DFT results

GaN, manganese–aluminum defect pair (Mn_Ga–Al_Ga), charge 0, spin 2, about Cs symmetry, nucleus: Ga with 4 N at 1.94 to 1.98 Å, 3.16 Å from the atom with the most spin
functional: r2SCAN on HSE06 geometries
CQ(⁶⁹Ga): 7.49 MHz
Voronoi atomic spin population ρ: 0.004 electrons